Calculated properties

At the r²SCAN+U+rVV10 level, Ra<sub>2</sub>NiBr<sub>6</sub> (P2<sub>1</sub>/c) shows a V<sub>zz</sub> at the Ra nucleus of 9.36 ×10²¹ V/m², an asymmetry parameter of the electric field gradient at Ra of 0.43, a V<sub>zz</sub> at the Ni nucleus of 0.27 ×10²¹ V/m², an asymmetry parameter of the electric field gradient at Ni of 0.92, an absolute value of the nuclear quadrupole coupling constant of nickel of 1.06 MHz and a position of the highest-frequency peak in the nickel NQR spectrum of 0.600 MHz. According to r2SCAN, Ca<sub>2</sub>Pd<sub>4</sub>GaGe<sub>3</sub> (P-4m2) has an electronic density of states at the Fermi level N(E<sub>F</sub>) of 0.47 per eV per atom. According to r2SCAN, SrGa<sub>4</sub>Sn<sub>4</sub> (P4<sub>2</sub>/nmc) has a R(450 nm) of 76 %, a R(550 nm) of 76 %, a R(633 nm) of 77 % and a R(650 nm) of 77 %. According to r2SCAN, Cs<sub>3</sub>RbAg<sub>2</sub>F<sub>9</sub> (P-3m1) has an average partial charge on cesium by Bader partitioning of 0.92 e, an average partial charge on rubidium by Bader partitioning of 0.90 e, an average partial charge on silver by Bader partitioning of 1.39 e and an average partial charge on fluorine by Bader partitioning of -0.72 e.